Calculated properties

the reaction cyclo[C(O)CCHCHCCHCHCH2]* → CCHCHCCHCHCH2CO* on Rh(211) | harmonic transition-state theory on r2SCAN+rVV10//rev-vdW-DF2 (remark: the same calculation in rev-vdW-DF2 missed its lab check on barriers; the slab's lower magnetic state isn't used) | base-10 logarithm of the forward reaction rate constant in s⁻¹ at 200 °C: 10.0 | base-10 logarithm of the forward reaction rate constant in s⁻¹ at 300 °C: 10.5 | base-10 logarithm of the forward reaction rate constant in s⁻¹ at 400 °C: 10.9 | log10 of the reverse rate constant in s⁻¹ at 300 °C: 0.1
the reaction BF* → B* + F* on Mo(321) precovered with 23.4 B per nm², 1.11 nm² cell | harmonic transition-state theory on RPBE//rev-vdW-DF2 (remark: the layer has a lower arrangement that the search missed) | base-10 logarithm of the forward reaction rate constant in s⁻¹ at 200 °C: 0.7 | base-10 logarithm of the forward reaction rate constant in s⁻¹ at 300 °C: 2.7 | base-10 logarithm of the forward reaction rate constant in s⁻¹ at 400 °C: 4.2
the reaction Ir(hfac)* + H* → Ir* + Hhfac* on Ir(211), Hhfac: hexafluoroacetylacetone (enol), hfac: hexafluoroacetylacetonate | harmonic transition-state theory on rev-vdW-DF2 (remark: this method missed its lab check on barriers; the saddle is only one stage's, and another may be higher; DFT didn't follow the whole path) | log10 of the forward rate constant in s⁻¹ at 200 °C, per site at unit coverages: -6.0 | log10 of the forward rate constant in s⁻¹ at 300 °C, per site at unit coverages: -2.6 | log10 of the forward rate constant in s⁻¹ at 400 °C, per site at unit coverages: -0.2 | log10 of the reverse rate constant in s⁻¹ at 300 °C, per site at unit coverages: 2.1
the reaction Ru(chd)(CO)3* → Ru(cyclo[CH2CHCHCHCHCH])(CO)3* + H* on Ru(10-11), chd: 1,3-cyclohexadiene | harmonic transition-state theory on RPBE//rev-vdW-DF2 | base-10 logarithm of the forward reaction rate constant in s⁻¹ at 200 °C: 9.9 | base-10 logarithm of the forward reaction rate constant in s⁻¹ at 300 °C: 10.4 | base-10 logarithm of the forward reaction rate constant in s⁻¹ at 400 °C: 10.8 | log10 of the reverse rate constant in s⁻¹ at 300 °C, per site at unit coverages: 6.3 | log₁₀ of the surface reaction probability per collision from the gas phase at 300 °C: 0.0
reaction of adsorbed Al(CH3CH(CH2)CH3)3 with adsorbed RhCl(CO)2 to give adsorbed Al(CH3CH(CH2)CH3)3Cl and Rh(CO)2 on the Al/Rh-terminated (110) surface of RhAl | harmonic transition-state theory on RPBE//rev-vdW-DF2 (remark: only an estimate, as no saddle converged) | log10 of the forward rate constant in s⁻¹ at 200 °C, per site at unit coverages: -0.2 | log10 of the forward rate constant in s⁻¹ at 300 °C, per site at unit coverages: 2.2 | log10 of the forward rate constant in s⁻¹ at 400 °C, per site at unit coverages: 3.8 | log10 of the reverse rate constant in s⁻¹ at 300 °C, per site at unit coverages: -4.6
reaction of adsorbed Al(CH3)2 with adsorbed WOF4 to form adsorbed Al(CH3)2F and WOF3 on W(110) | harmonic transition-state theory on r2SCAN+rVV10//rev-vdW-DF2 (remark: the same calculation in rev-vdW-DF2 missed its lab check on barriers; only an estimate, as no saddle converged) | log10 of the forward rate constant in s⁻¹ at 200 °C, per site at unit coverages: 12.3 | log10 of the forward rate constant in s⁻¹ at 300 °C, per site at unit coverages: 12.4 | log10 of the forward rate constant in s⁻¹ at 400 °C, per site at unit coverages: 12.4
Cl transfer from adsorbed SiClF to the Si/Ti-terminated C54-TiSi2(131) surface (unit cell with a < b < c) to give SiF* and Cl* | harmonic transition-state theory on r2SCAN+rVV10//rev-vdW-DF2 (remark: the same calculation in rev-vdW-DF2 missed its lab check on barriers; no saddle was found on the path) | base-10 logarithm of the forward reaction rate constant in s⁻¹ at 200 °C: 13.0 | base-10 logarithm of the forward reaction rate constant in s⁻¹ at 300 °C: 13.1 | base-10 logarithm of the forward reaction rate constant in s⁻¹ at 400 °C: 13.1 | log10 of the reverse rate constant in s⁻¹ at 300 °C, per site at unit coverages: 9.1